Computed values

According to transition-state theory on optB88-vdW//r2SCAN+rVV10 (no better than guessing on published processes), the initial uptake of MoCl5 after the inhibitor trichloro(propyl)silane (100 Pa; a layer with a one-molecule gap in each cell wherever it stays) on bare W(110) surface versus an amorphous Si3N4 surface with 4.3 NH2 per nm² and 4.3 NH per nm² (precursor at 10 Pa) (remark: r2SCAN+rVV10 missed its lab check on sticking probabilities; first steps on ideal surfaces, not a film's selectivity; one patch of a glass that a learned potential made; the slab has a lower form; this approach missed its lab check on selectivity; uptake on Si3N4 is rough; uptake on W(110) is rough) has a log10 of the uptake rate ratio of W(110) to Si3N4 at 250 °C of 10.2.